We ran GGA-PBEsol on the (110) surface plane of TiNbGe$_4$ (F222) (t$_{film}$ = 6.5 Å) and found that its workfunction is 4.44 eV.

We ran GGA-PBE on a Pb-on-Sb substitution (PbSb) (site 1 of 2) in a sheet of ordered BiSbS$_{1.5}$Te$_{1.5}$ (1 out of 4) and found that its workfunction is 5.53 eV.

When a sheet of SnMgTiTe4 is calculated with r2SCAN meta-GGA (remark: doubtful), the workfunction is 5.06 eV.

When a film with its surfaces parallel to the (001) planes of NiCu$_6$ (~8 Å slab cut parallel to {311} of the cubic parent structure, with Ru occupying the outermost Cu sites) is calculated with DFT-LDA (remark: doubtful), the workfunction is 4.97 eV.

We ran GGA-PBE on the (11$\bar{2}$0) surface plane of PdAu (R$\bar{3}$m) (t$_{film}$ = 4.2 Å) and found that its workfunction is 5.00 eV.

We ran GGA-PBEsol on the (001) surface of ZrRuP (Pnma) (3.6 Å film) and found that its workfunction is 3.38 eV.

When the (100) surface of Co2GeSi (P21) (4.5 Å film) is calculated with GGA-PBE, the workfunction is 4.52 eV.

When the (100) surface plane of PtNiAl$_2$ (Pmn2$_1$) (t$_{film}$ = 4.1 Å) is calculated with DFT-LDA, the workfunction is 4.73 eV.

We ran PBE+D3(BJ) on the (311) surface plane of LiCd (Fd$\bar{3}$m) (t$_{film}$ = 7.8 Å) and found that its workfunction is 3.51 eV.

We ran WC on the (111) surface of RhAl3 (Pm-3m) (4.4 Å film) and found that its workfunction is 4.73 eV.

When the (100) surface plane of ordered PdGe$_{0.5}$Si$_{0.5}$ (Pmn2$_1$) (t$_{film}$ = 3.5 Å) is calculated with GGA-PBEsol, the workfunction is 4.77 eV.

When the (100) surface of ScTaB2 (Pmn21) (7.8 Å film) is calculated with GGA-PBE, the workfunction is 3.23 eV.

When the (11$\bar{2}$0) surface plane of ThCd$_2$ (P6/mmm) (t$_{film}$ = 15.1 Å) is calculated with GGA-PBEsol, the workfunction is 4.00 eV.

We ran RPBE on the (100) surface plane of Ta$_2$Se (P4/nmm) (t$_{film}$ = 6.7 Å) and found that its workfunction is 3.52 eV.

We ran GGA-PBEsol on the (010) surface of V2TaMoC4 (C2/m) (4.5 Å film) and found that its workfunction is 4.40 eV.

When the (110) surface of Be2MnCo (Fm-3m) (7.4 Å film) is calculated with GGA-PBEsol, the workfunction is 5.05 eV.

When the (110) surface plane of LiIn (Pm$\bar{3}$m) (t$_{film}$ = 9.4 Å) is calculated with GGA-PBEsol, the workfunction is 3.47 eV.

When the (001) surface plane of TaW$_2$ (Fmmm) (t$_{film}$ = 20.3 Å) is calculated with r2SCAN meta-GGA, the workfunction is 4.92 eV.

We ran GGA-PBE on the (001) surface of RuPtGeSi (P21) (4.9 Å film) and found that its workfunction is 4.39 eV.

When the (100) surface plane of CaMnSi (P4/nmm) (t$_{film}$ = 3.9 Å) is calculated with DFT-LDA, the workfunction is 2.52 eV.

When the (100) surface of AgCu2AuSn2 (I4mm) (8.2 Å film) is calculated with GGA-PBEsol, the workfunction is 4.45 eV.

We ran PBE+D3(BJ) on the (001) surface plane of rock-salt LaTe (t$_{film}$ = 6.4 Å) and found that its workfunction is 3.18 eV.

We ran r²SCAN+SOC on a film with its surfaces parallel to the (100) planes of ordered PtGe$_{0.5}$Si$_{0.5}$ (thickness t ≈ 7 Å (ordered-cell indices), Pb substitution at the outermost Ge sites) and found that its workfunction is 4.48 eV.

We ran GGA-PBEsol on the (101) surface of Ni2B (I4/mcm) (6.4 Å film) and found that its workfunction is 4.98 eV.

We ran r2SCAN meta-GGA on an isolated sheet of PdNb$_2$O$_3$S$_3$ (Cm) (layer number N = 1) (remark: doubtful) and found that its workfunction is 5.47 eV.

When the (11-20) surface of ZnGeAs2 (R3m) (6.0 Å film) is calculated with GGA-PBEsol, the workfunction is 5.14 eV.

When the (010) surface of Rb2Pd3Se4 (Fddd) (11.1 Å film) is calculated with GGA-PBEsol, the workfunction is 4.20 eV.

We ran GGA-PBEsol on the (11$\bar{2}$0) surface plane of Ta$_2$W$_2$CN$_3$ (P3m1) (t$_{film}$ = 7.3 Å) and found that its workfunction is 4.65 eV.

We ran GGA-PBEsol on the (010) surface plane of HfPdSi (Pnma) (t$_{film}$ = 3.9 Å) and found that its workfunction is 4.44 eV.

When a (110) film of BN (about 8 Å thick, with Ga for the outermost B) is calculated with GGA-PBEsol, the workfunction is 3.14 eV.

We ran PW91 on the (11$\bar{2}$0) surface plane of LuScSbBi (R3m) (t$_{film}$ = 8.6 Å) and found that its workfunction is 4.09 eV.

When the (100) surface plane of BaSrCuO$_3$ (Pmmn) (t$_{film}$ = 3.7 Å) is calculated with vdW-DF2, the workfunction is 1.02 eV.